Computed values

With PET-MAD-S 1.6 (machine-learned potential), we obtain for Hf substituting for Sc (site 1 of 3) in Sc5SiS5 in C2/m (1 in 20) an energy of substitution of 0.9 eV.
Calculations on Ag substituting for Pd in L12 PdCu3 in Pm-3m (1 in 8) with HSE06 hybrid DFT yield an energy of substitution of 0.7 eV.
Calculations on Sn substituting for Ti in Ti2GaN in P63/mmc (1 in 16) with DFT (PBEsol) yield an energy of substitution of 4.4 eV.
With PET-OMAD-S (machine-learned potential), we obtain for a Ga-for-Cd substitution (site 4 of 4) in monoclinic ordered Cd$_{0.5}$Zn$_{0.5}$O in Cm, No. 8 (1 in 8) an energy of substitution of -2.0 eV.
With DFT (PBEsol), we obtain for a Ga-for-Pt substitution (next to 4 Pd and 8 Pt) in tetragonal MoPdPt$_6$ in P4/mmm, No. 123 (1 in 24) an energy of substitution of -1.2 eV.
Calculations on a Se-for-Fe substitution in rhombohedral FeLa$_2$LiO$_6$ in R$\bar{3}$, No. 148 (1 in 4) with r2SCAN meta-GGA (remark: not the ground state; doubtful) yield an energy of substitution of 1.9 eV.
Calculations on Ag substituting for Ge in α-GeTe in R3m (1 in 16) with TM (remark: doubtful: it includes the strain energy of another functional's geometry) yield an energy of substitution of 0.2 eV.
With vdW-DF-cx, we obtain for Zr substituting for Sc (6-fold site) in Sc7Cl12 in R-3 (1 in 14) an energy of substitution of 1.3 eV.
Calculations on a Ga-for-Si substitution in orthorhombic nickel monosilicide (NiSi) in Pmmn, No. 59 (1 in 16) with HSE06 hybrid DFT (remark: doubtful: it includes the strain energy of another functional's geometry) yield an energy of substitution of 0.1 eV.
Calculations on a Cl-for-Se substitution (site 1 of 9) in trigonal ordered HfSe$_{1.8}$Te$_{0.2}$ in P3m1, No. 156 (1 in 27) with HSE06+D3(BJ) (remark: doubtful: it includes the strain energy of another functional's geometry) yield an energy of substitution of -0.1 eV.
With HSE06 hybrid DFT, we obtain for a Mn-for-Ir substitution in hexagonal Ca$_5$Ir$_3$O$_{12}$ in P$\bar{6}$2m, No. 189 (1 in 6) (remark: doubtful: the cells may be in different spin or electronic states, so their differences needn't come from the stated change) an energy of substitution of -5.5 eV.
Calculations on a Sr-for-U substitution in C15 uranium dialuminide (1 in 8) with DFT (PBEsol) yield an energy of substitution of 0.3 eV.
Calculations on a Cr-for-Mo substitution (next to 6 Se) in a sheet of Mo$_2$NbSe$_4$Te$_2$ (1 in 6) with MACE-MPA-0 (machine-learned potential) yield an energy of substitution of 0.8 eV.
With r2SCAN meta-GGA, we obtain for a Li-for-Zn substitution (site 2 of 2) in orthorhombic ordered Cd$_{0.25}$Zn$_{0.75}$Se in Pmm2, No. 25 (1 in 12) (remark: doubtful) an energy of substitution of 0.2 eV.
With PET-OMat-S (machine-learned potential), we obtain for Zn substituting for Ga in Ni2AuGa in P4/mmm (1 in 8) an energy of substitution of 0.3 eV.
With DFT (PBEsol), we obtain for a Cd-for-In substitution (site 2 of 4) in orthorhombic ordered BaIn$_{2.5}$Ga$_{1.5}$ in C222, No. 21 (1 in 15) an energy of substitution of 0.0 eV.
Calculations on a Ti-for-Zn substitution in sphalerite (zinc sulphide) (1 in 16) with vdW-DF (remark: doubtful: it includes the strain energy of another functional's geometry) yield an energy of substitution of 0.0 eV.
With r²SCAN+D3(BJ), we obtain for Rh substituting for Cu in CuBS2 in I-42d (1 in 8) an energy of substitution of 1.5 eV.
With SevenNet-l3i5 (machine-learned potential), we obtain for a Si-for-Ge substitution in hexagonal CoCrGe in P6$_3$/mmc, No. 194 (1 in 12) an energy of substitution of -0.8 eV.
With PET-OMAD-S (machine-learned potential), we obtain for a Ca-for-Sr substitution (18-fold site) in monoclinic Ag$_9$In$_2$Sr$_3$ in C2/m, No. 12 (1 in 6) an energy of substitution of 0.2 eV.
With SCAN+rVV10, we obtain for a Rh-for-Cu substitution (site 2 of 2) in kesterite-type Cu$_2$GeTe$_4$Zn (1 in 8) (remark: doubtful: it includes the strain energy of another functional's geometry) an energy of substitution of 0.6 eV.
Calculations on Na substituting for Sn in SnSb2Te4 in R-3m (1 in 4) with rVV10 yield an energy of substitution of -0.8 eV.
With r2SCAN meta-GGA, we obtain for Co substituting for Ni (site 1 of 3) in Ni3Cu in Pmm2 (1 in 24) an energy of substitution of 0.1 eV.
Calculations on a Ti-for-Nb substitution (site 1 of 2) in monoclinic Nb$_3$Ni$_5$Sb$_5$ in C2, No. 5 (1 in 6) with GAM yield an energy of substitution of -0.4 eV.
With PET-OMAD-S (machine-learned potential), we obtain for Cd substituting for Sn in La3Y2Sn3 in P63/mcm (1 in 12) an energy of substitution of 1.4 eV.
With r2SCAN meta-GGA, we obtain for a Nb-for-Hf substitution in hexagonal Hf$_2$InN in P6$_3$/mmc, No. 194 (1 in 16) (remark: doubtful) an energy of substitution of 0.8 eV.
Calculations on a Fe-for-Sn substitution in chalcopyrite-type zinc tin antimonide (1 in 8) with DFT (PBEsol) yield an energy of substitution of 1.7 eV.
With r2SCAN meta-GGA, we obtain for Pb substituting for V in A15 V3Ir in Pm-3n (1 in 24) an energy of substitution of 2.9 eV.
Calculations on N substituting for O in Li3SrNb4O12 in Im-3 (1 in 24) with DFT (PBEsol) yield an energy of substitution of 3.3 eV.
With optPBE-vdW, we obtain for an I-for-Br substitution in vacancy-ordered double perovskite cesium tellurium bromide in Fm$\bar{3}$m, No. 225 (1 in 24) an energy of substitution of 0.4 eV.
Calculations on a P-for-S substitution (site 3 of 3) in monoclinic ordered SnS$_{0.75}$Se$_{0.75}$Te$_{0.5}$ in Pm, No. 6 (1 in 6) with SevenNet-l3i5 (machine-learned potential) (remark: doubtful: it includes the strain energy of another functional's geometry) yield an energy of substitution of 1.0 eV.
With PET-OMat-S (machine-learned potential), we obtain for a Hf-for-Ti substitution in tetragonal Co$_3$TaTi$_2$ in P4/mmm, No. 123 (1 in 8) an energy of substitution of 0.3 eV.